- alpha-quartz SiO2 (P3221), S_O-Sn_Si, charge -1, spin 1/2, about C1 symmetry, nucleus: O with 2 Si at 1.60 to 1.62 Å, 4.34 Å from the atom with the most spin: r2SCAN on HSE06 geometries quadrupole coupling eQVzz/h of ¹⁷O -4.32 MHz, net spin on the atom (in its Voronoi cell) 0.009 electrons
- hafnon (HfSiO4), La_Hf-La_Hf, charge -1, spin 1/2, about C2h symmetry, nucleus: O with 1 Si at 1.61 Å and 2 La at 2.33 to 2.38 Å, with the most spin, mean of 2 alike: DD-PBE0 on HSE06 geometries (remark: the sign means little, as η is near 1) quadrupole coupling eQVzz/h of ¹⁷O -4.64 MHz